We ran r2SCAN on LiLa<sub>2</sub>NiO<sub>6</sub> (space group R-3) and found that its volume is 11 Å³ per atom.

We ran r2SCAN on B4 N4 Zn1 (space group P31m, #157) (non-spin-polarized) and found that its theoretical band gap is 1.0 eV.

We ran r2SCAN on BaSc2OsGe (space group P4/nmm) and found that its energy of formation is -0.7 eV per atom.

When ordered LaCuSe<sub>1.5</sub>S<sub>0.5</sub> (space group P2<sub>1</sub>) is calculated with r2SCAN, the energy of formation is -1.6 eV per atom.

When ZnPt<sub>2</sub>Ru<sub>3</sub>O<sub>12</sub> (space group Cmm2) is calculated with r2SCAN, the shear modulus is 89 GPa and the Young's modulus is 236 GPa.

When a (30-1) slab of Pd<sub>5</sub>Tl<sub>3</sub> (space group C2/c) is calculated with r2SCAN, the surface energy is 0.9 J/m².

We ran PBEsol on YPtPb (space group F-43m) and found that its shear modulus is 30 GPa and its Young's modulus is 81 GPa.

When the (21-30) surface of BePo (space group P63mc) is calculated with r2SCAN, the surface energy is 0.3 J/m².

When Ca<sub>14</sub>Ti<sub>13</sub>O<sub>38</sub>H<sub>3</sub>(OH) (space group Pm) is calculated with r2SCAN+U, the volume is 11 Å³ per atom.

We ran r2SCAN on C in an interstitial position in Hf<sub>3</sub>Pd<sub>6</sub>In (space group P4/mmm) and found that its binding energy of one added C atom is -0.84 eV, its volume that one added C atom takes up is 9.2 Å³ and its change of the cell's net moment with one C atom added is 0.00 μB.

When a (101) slab of scheelite-type BaMoO<sub>4</sub> is calculated with r2SCAN, the surface energy is 0.5 J/m².

We ran r2SCAN on Sc2TaAgC2 (space group P63/mmc) and found that its density is 7.58 g/cm³, its energy above competing phases is 4 meV/atom, its cohesive energy is 6.33 eV/atom and its states at Fermi level is 0.35 per eV per atom.